DFT results

[HSE06 on r2SCAN geometries] amorphous 2:3:1 indium-gallium-zinc oxide, O atom (bonded to 1 In and 2 Ga; 3.46 Å from the defect) at an O vacancy (charge +2; the missing O was bonded to 1 In and 2 Ga; nearest metals In at 2.0 Å, Ga at 2.3 Å, Ga at 2.5 Å, Ga at 3.5 Å and Ga at 3.7 Å) (remark: such values missed their lab check; a learned potential made the glass; includes a lasting rearrangement of the glass): ¹⁷O quadrupole coupling C_Q (eQV_zz/h) = 4.68 MHz
[DFT (r2SCAN)] a-InZnO (In:Zn = 1:3), O atom (bonded to 3 In and 1 Zn; 1.92 Å from the defect) at interstitial H (charge +1; as a hydroxyl; nearest metals Zn at 2.3 Å, In at 2.5 Å, In at 2.5 Å, In at 2.7 Å and In at 2.8 Å) (remark: such values missed their lab check; a learned potential made the glass): ¹⁷O quadrupole coupling C_Q (eQV_zz/h) = 3.61 MHz, quadrupole asymmetry parameter η = 0.40
[LAK on r2SCAN geometries] amorphous Ga2O3, O atom (bonded to 3 Ga at 1.82 to 2.18 Å), sample 7, generated by quenching, no defect introduced (remark: such values missed their lab check; a learned potential made the glass; the sign means little, as η is near 1): ¹⁷O quadrupole coupling C_Q (eQV_zz/h) = 4.87 MHz
[HSE06 on r2SCAN geometries] a-GaZnO (Ga:Zn = 2:1), O atom (bonded to 4 Ga; to 3 Ga without the defect; 3.19 Å from the defect) at an O vacancy (charge 0; the missing O was bonded to 3 Ga; nearest metals Ga at 1.6 Å, Ga at 1.7 Å, Zn at 3.4 Å, Zn at 3.4 Å and Ga at 3.5 Å) (remark: such values missed their lab check; a learned potential made the glass; includes a lasting rearrangement of the glass): ¹⁷O quadrupole coupling C_Q (eQV_zz/h) = -1.88 MHz
[LAK on r2SCAN geometries] amorphous 5:1:3 indium-gallium-zinc oxide, O atom (of a hydroxyl; neighbours Zn at 2.02 Å (which has 4 O), Zn at 2.03 Å (4 O), Zn at 2.08 Å (4 O); H at 0.997 Å; 1.0 Å from the defect) at interstitial H (charge +1; as a hydroxyl; nearest metals Zn at 2.3 Å, Zn at 2.4 Å, Zn at 2.6 Å, In at 2.8 Å and Zn at 3.0 Å) (remark: such values missed their lab check; a learned potential made the glass): ¹⁷O quadrupole coupling C_Q (eQV_zz/h) = -4.32 MHz, quadrupole asymmetry parameter η = 0.52
[DFT (r2SCAN)] amorphous 1:2:1 indium-gallium-zinc oxide, O atom (bonded to 2 In, 1 Ga and 1 Zn; 2.66 Å from the defect) at an O vacancy (charge +2; the missing O was bonded to 1 In and 2 Zn; nearest metals Zn at 2.0 Å, In at 2.0 Å, Zn at 2.1 Å, Ga at 3.5 Å and In at 3.7 Å) (remark: such values missed their lab check; a learned potential made the glass; includes a lasting rearrangement of the glass): ¹⁷O quadrupole coupling C_Q (eQV_zz/h) = 2.36 MHz, quadrupole asymmetry parameter η = 0.60
[DFT (r2SCAN)] amorphous In-Ga-Zn oxide (In:Ga:Zn = 1:3:6), O atom (bonded to 1 Ga and 3 Zn; 3.06 Å from the defect) at interstitial H (charge +1; as a hydroxyl; nearest metals Zn at 2.2 Å, Zn at 2.4 Å, Ga at 2.4 Å, In at 2.7 Å and Zn at 2.8 Å) (remark: such values missed their lab check; a learned potential made the glass): ¹⁷O quadrupole coupling C_Q (eQV_zz/h) = 3.75 MHz, quadrupole asymmetry parameter η = 0.54
[HSE06 on r2SCAN geometries] amorphous Ga-Zn oxide (Ga:Zn = 5:1), O atom (bonded to 3 Ga; 2.62 Å from the defect) at interstitial H (charge +1; as a hydroxyl; nearest metals Ga at 2.4 Å, Ga at 2.4 Å, Ga at 2.6 Å, Zn at 2.7 Å and Zn at 3.1 Å) (remark: such values missed their lab check; a learned potential made the glass; the sign means little, as η is near 1): ¹⁷O quadrupole coupling C_Q (eQV_zz/h) = 4.88 MHz
[LAK on r2SCAN geometries] amorphous 3:1:1 indium-gallium-zinc oxide, O atom (bonded to 3 In and 1 Zn at 2.11 to 2.18 Å), sample 8, generated by quenching, no defect introduced (remark: such values missed their lab check; a learned potential made the glass): ¹⁷O quadrupole coupling C_Q (eQV_zz/h) = 1.36 MHz
[DFT (r2SCAN)] amorphous In-Ga-Zn oxide (In:Ga:Zn = 2:1:2), O atom (bonded to 1 In and 3 Zn; 3.93 Å from the defect) at an O vacancy (charge +2; the missing O was bonded to 1 In, 1 Ga and 2 Zn; nearest metals Ga at 2.1 Å, Zn at 2.4 Å, In at 2.6 Å, Zn at 2.8 Å and In at 3.1 Å) (remark: such values missed their lab check; a learned potential made the glass; includes a lasting rearrangement of the glass): ¹⁷O quadrupole coupling C_Q (eQV_zz/h) = -1.79 MHz, quadrupole asymmetry parameter η = 0.86
[LAK on r2SCAN geometries] amorphous 3:2:1 indium-gallium-zinc oxide, O atom (bonded to 3 In and 1 Ga; to 2 In and 1 Ga without the defect; 3.97 Å from the defect) at an O vacancy (charge +2; the missing O was bonded to 1 In and 2 Ga; nearest metals In at 1.9 Å, Ga at 2.2 Å, Ga at 2.7 Å, Ga at 3.4 Å and Ga at 3.5 Å) (remark: such values missed their lab check; a learned potential made the glass; includes a lasting rearrangement of the glass): ¹⁷O quadrupole coupling C_Q (eQV_zz/h) = 1.64 MHz
[r2SCAN with semicore states] a-InGaO (In:Ga = 1:1), O atom (bonded to 3 In at 2.03 to 2.10 Å), sample 7, generated by quenching, no defect introduced (remark: such values missed their lab check; a learned potential made the glass): ¹⁷O quadrupole coupling C_Q (eQV_zz/h) = 4.64 MHz
[LAK on r2SCAN geometries] a-InGaO (In:Ga = 3:1), O atom (bonded to 1 In and 2 Ga at 1.83 to 2.16 Å), sample 7, generated by quenching, no defect introduced (remark: such values missed their lab check; a learned potential made the glass): ¹⁷O quadrupole coupling C_Q (eQV_zz/h) = -4.00 MHz
[LAK on r2SCAN geometries] a-InGaO (In:Ga = 1:2), O atom (bonded to 1 In and 2 Ga; to 2 In and 2 Ga without the defect; 1.89 Å from the defect) at interstitial H (charge -1; as a hydroxyl; nearest metals Ga at 2.3 Å, Ga at 2.4 Å, Ga at 2.6 Å, Ga at 3.0 Å and In at 3.3 Å) (remark: such values missed their lab check; a learned potential made the glass; metals trap two of the electrons, and in HSE06 such forms are almost never as stable as charge +1): ¹⁷O quadrupole coupling C_Q (eQV_zz/h) = 5.04 MHz
[DFT (r2SCAN)] a-InGaZnO4 (low density, 4.75 g/cc), O atom (bonded to 2 Ga and 1 Zn; to 1 Ga and 2 Zn without the defect; 2.49 Å from the defect) at an O vacancy (charge 0; the missing O was bonded to 2 In and 1 Ga; nearest metals Ga at 1.4 Å, In at 2.0 Å, In at 2.0 Å, Ga at 3.1 Å and Zn at 3.1 Å) (remark: such values missed their lab check; a learned potential made the glass; the sign means little, as η is near 1): ¹⁷O quadrupole coupling C_Q (eQV_zz/h) = -4.73 MHz, quadrupole asymmetry parameter η = 0.93
[LAK on r2SCAN geometries] a-InGaO (In:Ga = 1:5), O atom (bonded to 3 Ga at 1.84 to 2.15 Å), sample 8, generated by quenching, no defect introduced (remark: such values missed their lab check; a learned potential made the glass): ¹⁷O quadrupole coupling C_Q (eQV_zz/h) = 4.67 MHz
[LAK on r2SCAN geometries] amorphous In2O3, O atom (bonded to 3 In; 3.75 Å from the defect) at an O vacancy (charge +2; the missing O was bonded to 4 In; nearest metals In at 2.1 Å, In at 2.1 Å, In at 2.6 Å, In at 3.0 Å and In at 3.5 Å) (remark: such values missed their lab check; a learned potential made the glass): ¹⁷O quadrupole coupling C_Q (eQV_zz/h) = 4.78 MHz
[DFT (r2SCAN)] a-GaZnO (Ga:Zn = 1:5), O atom (bonded to 2 Ga and 1 Zn; 2.88 Å from the defect) at an O vacancy (charge 0; the missing O was bonded to 1 Ga and 3 Zn; nearest metals Ga at 1.6 Å, Zn at 1.7 Å, Zn at 2.6 Å, Zn at 2.8 Å and Ga at 3.2 Å) (remark: such values missed their lab check; a learned potential made the glass): ¹⁷O quadrupole coupling C_Q (eQV_zz/h) = 5.62 MHz, quadrupole asymmetry parameter η = 0.66
[LAK on r2SCAN geometries] amorphous 2:1:3 indium-gallium-zinc oxide, O atom (bonded to 4 Zn; 3.82 Å from the defect) at interstitial H (charge -1; as a hydroxyl; nearest metals Zn at 2.5 Å, Ga at 2.7 Å, Zn at 2.7 Å, In at 2.9 Å and In at 2.9 Å) (remark: such values missed their lab check; a learned potential made the glass; it may ionize in a larger cell; metals trap two of the electrons, and in HSE06 such forms are almost never as stable as charge +1; includes a lasting rearrangement of the glass): ¹⁷O quadrupole coupling C_Q (eQV_zz/h) = -1.30 MHz
[DFT (r2SCAN)] a-InZnO (In:Zn = 1:5), O atom (bonded to 4 Zn; 3.05 Å from the defect) at an O vacancy holding one H (charge +1; as H on metal; the missing O was bonded to 4 Zn; nearest metals Zn at 1.9 Å, Zn at 1.9 Å, Zn at 2.1 Å, Zn at 2.6 Å and Zn at 3.2 Å) (remark: such values missed their lab check; a learned potential made the glass): ¹⁷O quadrupole coupling C_Q (eQV_zz/h) = -2.19 MHz, quadrupole asymmetry parameter η = 0.74
[r2SCAN with semicore states] a-GaZnO (Ga:Zn = 1:1), O atom (bonded to 2 Ga and 1 Zn at 1.86 to 1.96 Å), sample 7, generated by quenching, no defect introduced (remark: such values missed their lab check; a learned potential made the glass): ¹⁷O quadrupole coupling C_Q (eQV_zz/h) = 5.33 MHz
[r2SCAN with semicore states] amorphous 1:4:1 indium-gallium-zinc oxide, O atom (bonded to 2 In and 1 Ga at 1.87 to 2.16 Å), sample 6, generated by quenching, no defect introduced (remark: such values missed their lab check; a learned potential made the glass): ¹⁷O quadrupole coupling C_Q (eQV_zz/h) = 5.52 MHz
[LAK on r2SCAN geometries] a-InZnO (In:Zn = 2:1), O atom (bonded to 2 In and 2 Zn; 2.98 Å from the defect) at interstitial H (charge -1; as a hydroxyl; nearest metals Zn at 2.4 Å, In at 2.5 Å, Zn at 2.8 Å, Zn at 2.8 Å and Zn at 2.9 Å) (remark: such values missed their lab check; a learned potential made the glass; it may ionize in a larger cell; metals trap two of the electrons, and in HSE06 such forms are almost never as stable as charge +1; includes a lasting rearrangement of the glass): ¹⁷O quadrupole coupling C_Q (eQV_zz/h) = 2.19 MHz
[DFT (r2SCAN)] amorphous In-Zn oxide (In:Zn = 1:1), O atom (bonded to 3 In and 1 Zn; 2.93 Å from the defect) at an O vacancy holding one H (charge +1; as H on metal; the missing O was bonded to 2 In and 2 Zn; nearest metals Zn at 1.9 Å, In at 2.1 Å, Zn at 2.6 Å, In at 3.0 Å and In at 3.6 Å) (remark: such values missed their lab check; a learned potential made the glass; the sign means little, as η is near 1): ¹⁷O quadrupole coupling C_Q (eQV_zz/h) = -2.16 MHz, quadrupole asymmetry parameter η = 0.92